DFT results

[HSE06 (partly with r2SCAN force constants) + T-matrix and Boltzmann transport] zinc-blende BP, interstitial Si atom, N_defect = 1e20 cm^-3, charge state +2, free-carrier scattering omitted (remark: the same calculation in r2SCAN missed its lab check on dopants that give free carriers; from a small supercell, whose images affect the defect strongly; the force constants are rough): lattice thermal conductivity κL at room temperature with the defect modeled as a massless force-constant perturbation = 246 W/(m·K)
[HSE06 (partly with r2SCAN force constants) + T-matrix and Boltzmann transport] GaInZnO4 (space group R3m, No. 160), interstitial Fe atom, orientationally averaged, ordered configuration, 1×10²⁰ cm⁻³ defects in the +3 charge state with 5 unpaired electrons each, without scattering by free carriers (remark: the same calculation in r2SCAN missed its lab check on dopants that give free carriers; the defect's scattering is probably a little low; leaves out scattering by the defect's spin or reorientation; the real, disordered material conducts heat much less well): lattice thermal conductivity κL at room temperature with the defect modeled as a massless force-constant perturbation = 16.5 W/(m·K)
[HSE06 (partly with r2SCAN force constants) + T-matrix and Boltzmann transport] 4H-SiC, interstitial Fe atom, 4H, charge q = 0, 2S = 2, isotropic average (remark: the same calculation in r2SCAN missed its lab check; leaves out scattering by the defect's spin or reorientation; rough, as it's largely extrapolated to long waves; from a small supercell, whose images affect the defect strongly): kL (300 K, defect conc. 1e21 cm⁻³) = 56.2 W/(m·K)
[r2SCAN + T-matrix and Boltzmann transport] beta-Ga2O3, interstitial Fe atom, isotropic average, +1 charge state, 3 unpaired spins, electron-phonon scattering not included (remark: this method missed its lab check on dopants that give free carriers; the defect's scattering is probably a little low; leaves out scattering by the defect's spin or reorientation; rough, as an atom is too loosely held to be harmonic): lattice contribution to the thermal conductivity at room temperature with 1 × 10¹⁷ defects per cm³ = 18.7 W/(m·K), lattice thermal conductivity at room temperature for a defect concentration of 1 × 10¹⁸ cm⁻³ = 18.6 W/(m·K), 300 K lattice thermal conductivity at a defect density of 1E19 cm-3 = 17.8 W/(m·K), lattice thermal conductivity κL (300 K, 1e20 defects/cm³) = 14.1 W/(m·K), kL (300 K, defect conc. 1e21 cm⁻³) = 6.73 W/(m·K)
[r2SCAN + T-matrix and Boltzmann transport] sapphire (Al2O3), substitutional Sn on the Al site, N_defect = 1e20 cm^-3, charge state +1, free-carrier scattering omitted (remark: this method missed its lab check on dopants that give free carriers; the defect's scattering is probably a little low): lattice thermal conductivity perpendicular to the c axis at room temperature = 29.1 W/(m·K), phonon thermal conductivity parallel to the c-axis at room temperature = 29.8 W/(m·K)
[PBEsol (partly with r2SCAN force constants) + T-matrix and Boltzmann transport] zinc-blende GeSi, substitutional Nb on the Ge site, ordered model, q = -1, spin moment 2 μB, without phonon-carrier scattering, n_def = 1×10²⁰ cm⁻³ (remark: the same calculation in r2SCAN missed its lab check on dopants that give free carriers; leaves out scattering by the defect's spin or reorientation; from a small supercell, whose images affect the defect strongly; the real, disordered material conducts heat much less well): κph at room temperature for a 20 nm phonon-boundary scattering length = 6.83 W/(m·K), κph at room temperature for a 100 nm phonon-boundary scattering length = 13.2 W/(m·K), κph at room temperature for a 1000 nm phonon-boundary scattering length = 23.2 W/(m·K)
[PBEsol (partly with r2SCAN force constants) + T-matrix and Boltzmann transport] c-BN, substitutional Ga on the B site, with 1 × 10²⁰ cm⁻³ of charge-neutral defects (remark: the same calculation in r2SCAN missed its lab check): κph at room temperature for a 20 nm phonon-boundary scattering length = 58.3 W/(m·K), κph at room temperature for a 100 nm phonon-boundary scattering length = 142 W/(m·K), κph at room temperature for a 1000 nm phonon-boundary scattering length = 240 W/(m·K)
[PBEsol (partly with r2SCAN force constants) + T-matrix and Boltzmann transport] wurtzite BeO, substitutional Si on the Be site, charge state +2, free-carrier scattering neglected, defect concentration 1 × 10²⁰ cm⁻³, directionally averaged (remark: the same calculation in r2SCAN missed its lab check on dopants that give free carriers; the defect's scattering is probably a little low; the force constants are rough): κph at room temperature for a 20 nm phonon-boundary scattering length = 43.9 W/(m·K), κph at room temperature for a 100 nm phonon-boundary scattering length = 95.8 W/(m·K), κph at room temperature for a 1000 nm phonon-boundary scattering length = 158 W/(m·K)
[r2SCAN + T-matrix and Boltzmann transport] wurtzite AlN (space group P63mc), Pd on Al's site, neutral, 3 unpaired electrons, 1e20 defects/cm³ (remark: this method missed its lab check; leaves out scattering by the defect's spin or reorientation): lattice thermal conductivity perpendicular to the c axis at room temperature = 132 W/(m·K), phonon thermal conductivity parallel to the c-axis at room temperature = 135 W/(m·K)
[HSE06 (partly with r2SCAN force constants) + T-matrix and Boltzmann transport] wurtzite GaN (space group P63mc), Mg on Ga's site, charge -1, no free-carrier scattering, 1e20 defects/cm³, averaged over directions (remark: the same calculation in r2SCAN missed its lab check on dopants that give free carriers): lattice thermal conductivity at room temperature with defect scattering from the mass difference only = 178 W/(m·K)
[r2SCAN + T-matrix and Boltzmann transport] cubic diamond (C), substitutional Hf dopant, with 1 × 10²⁰ cm⁻³ of charge-neutral defects (remark: this method missed its lab check): lattice thermal conductivity at room temperature with defect scattering from the mass difference only = 496 W/(m·K), phonon thermal conductivity at room temperature with defect-induced force-constant changes but no mass difference = 697 W/(m·K)
[PBEsol (partly with r2SCAN force constants) + T-matrix and Boltzmann transport] zinc-blende InP (space group F-43m), O on P's site, charge -1, no free-carrier scattering, 1e20 defects/cm³ (remark: the same calculation in r2SCAN missed its lab check on dopants that give free carriers; from a small supercell, whose images affect the defect strongly): lattice thermal conductivity at room temperature with defect scattering from the mass difference only = 49.2 W/(m·K)
[PBEsol (partly with r2SCAN force constants) + T-matrix and Boltzmann transport] zinc-blende GaAs, interstitial P atom, N_defect = 1e20 cm^-3, charge state +1, free-carrier scattering omitted (remark: the same calculation in r2SCAN missed its lab check on dopants that give free carriers; the defect's scattering is probably a little low; from a small supercell, whose images affect the defect strongly): κph at room temperature for a 20 nm phonon-boundary scattering length = 4.35 W/(m·K), κph at room temperature for a 100 nm phonon-boundary scattering length = 7.18 W/(m·K), κph at room temperature for a 1000 nm phonon-boundary scattering length = 9.96 W/(m·K)
[r2SCAN + T-matrix and Boltzmann transport] AlSb (space group F-43m), N on Sb's site, neutral, 1e20 defects/cm³ (remark: this method missed its lab check): κph at room temperature for a 20 nm phonon-boundary scattering length = 3.77 W/(m·K), κph at room temperature for a 100 nm phonon-boundary scattering length = 7.53 W/(m·K), κph at room temperature for a 1000 nm phonon-boundary scattering length = 15.0 W/(m·K)
[PBEsol (partly with r2SCAN force constants) + T-matrix and Boltzmann transport] zinc-blende AlAs (space group F-43m, No. 216), substitutional Zr on the Al site, q = +1, without phonon-carrier scattering (remark: the same calculation in r2SCAN missed its lab check on dopants that give free carriers; the defect's scattering is probably a little low): lattice contribution to the thermal conductivity at room temperature with 1 × 10¹⁷ defects per cm³ = 70.2 W/(m·K), lattice thermal conductivity at room temperature for a defect concentration of 1 × 10¹⁸ cm⁻³ = 67.3 W/(m·K), 300 K lattice thermal conductivity at a defect density of 1E19 cm-3 = 52.6 W/(m·K), lattice thermal conductivity κL (300 K, 1e20 defects/cm³) = 26.1 W/(m·K), kL (300 K, defect conc. 1e21 cm⁻³) = 9.24 W/(m·K)
[HSE06 (partly with r2SCAN force constants) + T-matrix and Boltzmann transport] zinc-blende GaSb, substitutional H on the Sb site, 1×10²⁰ cm⁻³ defects in the -2 charge state, H displaced on relaxation into an interstitial–vacancy-like pair, without phonon–carrier scattering (remark: the same calculation in r2SCAN missed its lab check on dopants that give free carriers; from a small supercell, whose images affect the defect strongly; rough, as an atom is too loosely held to be harmonic): lattice thermal conductivity at room temperature with defect scattering from the mass difference only = 28.6 W/(m·K)